When a (110) slab of MnO7Si2Sr2 (space group P-42_1m, tetragonal) (a half layer of Mn termination above 2 O, from the bulk band edges) is calculated with HSE, the E_vac − E_CBM is 0.95 eV.

When Si substituting for Ga (SiGa) in ordered GaSb0.75As0.25 (space group P-43m, cubic) (in the growth that favours it most) is calculated with r2SCAN+rVV10 with HSE06 band edges, the E_f(q = +1, EF = E_VBM) is 0.33 eV and the E_f(q = 0, EF = E_VBM) is 0.78 eV.

We ran r²SCAN on Hf in dilute solid solution in Cu3Sn (space group P6_3/mmc, hexagonal) (remark: it replaces Sn; with a chemical potential of 0.0 eV for the replaced atom) and found that its heat of solution ΔH_sol from the pure element is 0.04 eV.

We ran r2SCAN with HSE06 band edges on Al on Cu's site in CuAlS2 (space group P-4m2) (remark: further charges may be stable) and found that its luminescence band width at 300 K for capture of a hole by the defect with charge 0 is 0.54 eV.

When the (0001) surface of Mn5Ge3 (space group P63/mcm) (ending in Mn3Ge3 over 2 Mn and, on the other side, ending in 2 Mn over Mn3Ge3) is calculated with r²SCAN, the avg. surface energy γs is 1.20 J/m^2 and the mean direction-averaged surface stress (tensile positive) is 0.5 N/m.

We ran r2SCAN+U+rVV10 on F8MgNi3 (space group R-3m, rhombohedral) and found that its E_exfol is 18.9 meV Å⁻², its exfoliation energy is 52 meV per atom, its monolayer ionization potential is 9.02 eV and its χ (monolayer) is 3.85 eV.

When Cl substituting for O (ClO) in wolframite-type magnesium molybdate (space group P2/c, monoclinic) (site 4g at 0.28 0.39 0.06) is calculated with r2SCAN with HSE06 band edges (remark: further charges may be stable), the E_ZPL (hole capture, initial charge 0) is 3.05 eV, the lattice reorganization energy λ (h⁺ capture, initial q = 0) is 0.77 eV, the average phonon energy for hole capture in charge state 0 is 81 meV, the lower bound on the Huang–Rhys factor S for hole capture in charge state 0 is 9.6, the classical barrier for nonradiative hole capture in charge state 0 is 1.67 eV and the emission peak energy for radiative hole capture in charge state 0 is 2.27 eV.

We ran r2SCAN+U on BMn2O4 (space group P2_1/c, monoclinic) and found that its formation enthalpy is -2.31 eV per atom.

When Se on W's site in W3Te2Se4 (space group P-6m2) (site 1a at 0 0 0) is calculated with r2SCAN+rVV10 with HSE06 band edges, the (2+/+) thermodynamic transition level above the valence band edge is 0.26 eV, the (2+/+) thermodynamic transition level below the conduction band edge is 0.83 eV, the (+/0) thermodynamic transition level above the valence band edge is 0.46 eV, the donor ionization energy (+/0) is 0.63 eV, the acceptor ionization energy (0/−) is 0.87 eV and the (0/−) thermodynamic transition level below the conduction band edge is 0.22 eV.

We ran HSE on an O vacancy (VO) in X2-LSO (space group C2/c, monoclinic) (site 8f at 0.09 0.49 0.14) (remark: further charges may be stable) and found that its (2+/0) thermodynamic transition level above the valence band edge is 3.60 eV and its (2+/0) thermodynamic transition level below the conduction band edge is 2.65 eV.

We ran r²SCAN on a (0001) slab of Ni3Pt4 (space group R3, rhombohedral) (Ni3Pt4 termination above Ni3Pt4) and found that its E_vac − EF is 5.27 eV.

We ran HSE on a (110) slab of H5MnRb3 (space group I4/mcm, tetragonal) (Rb termination above 2 H, from the bulk band edges) and found that its E_vac − E_CBM is 0.07 eV.

We ran r2SCAN+U on the (110) surface of Fe2TeO6 (space group P42/mnm) (ending in 3 O over Fe4Te2O6) and found that its magnetization integrated within the sphere around each topmost Fe atom is 3.80 Bohr magnetons.

When a S-on-Zn antisite (SZn) in defect chalcopyrite zinc thiogallate (in the growth that favours it most) is calculated with r2SCAN with HSE06 band edges (remark: further charges may be stable), the E_f(q = +4, EF = E_VBM) is 1.03 eV, the E_f(q = +3, EF = E_VBM) is 0.67 eV, the E_f(q = +2, EF = E_VBM) is 0.87 eV, the E_f(q = +1, EF = E_VBM) is 1.07 eV, the E_f(q = 0, EF = E_VBM) is 1.93 eV and the E_f(q = -1, EF = E_VBM) is 4.07 eV.

When Li on Mg's site in MgCrO4 (space group Cmcm) is calculated with r2SCAN with HSE06 band edges (remark: further charges may be stable), the zero-phonon line energy E_ZPL for capture of an electron by the defect with charge 0 is 2.85 eV, the relaxation energy for electron capture in charge state 0 is 0.58 eV, the avg. phonon energy (e⁻ capture at q = 0) is 72 meV, the lower bound on the electron–phonon coupling strength (Huang–Rhys S) for electron capture at defect charge 0 is 8.2, the classical nonradiative multiphonon (NMP) barrier for electron capture in charge state 0 is 2.19 eV and the vertical emission energy for radiative electron capture by the 0 state is 2.27 eV.

When a (001) slab of As2CuO8Sr2 (space group C2/m, monoclinic) (O termination above O and Sr) is calculated with r²SCAN, the O surface-atom displacement along the outward normal, referenced to the slab center is -0.09 Å.